Simulation summary

initially bare Cu(110), after adsorbing 16.7 Br per nm², reaction HBr(g) → Br(surface) + 1/2 H2(g), 0.72 nm² cell by rev-vdW-DF2//r2SCAN+rVV10 (remark: r2SCAN+rVV10 missed its lab check; a rebuilt layer, which a real surface needn't reach) → mean reaction energy between zero coverage and this coverage -0.81 eV